First-principles data

According to r2SCAN+rVV10, the band of the bend of OH bonded to Si (one mode per cell) at the reacting site after the step O-SiMe3* + GaMe3 → O-GaMe2* + SiMe4 (earlier: SiMe3(NMe2) binds at O-H and loses NMe2 as HNMe2) on hydroxylated α-cristobalite SiO2(101) (single silanols, 4.9 OH/nm²) (cell area 1.6 nm²) (remark: the product may have lower forms) has a contribution of the assigned motion to the band of 72 %.
At the r2SCAN+rVV10 level, the band of the rock of SiH3 bonded to O (mixed with the skeletal bend at SiH3 bonded to O; 2 modes per cell) at the reacting site before the step O-SiH3* + H2O → O-SiH2(OH)* + H2 (earlier: SiH3(NiPr2) binds at O-H and loses NiPr2 as HNiPr2) on amorphous InGaZnO4 surface model (OH coverage = 6.9 nm⁻²) (cell area 1.2 nm²) (remark: one small patch, and a learned potential made the glass) shows a contribution of the assigned motion to the band of 75 %.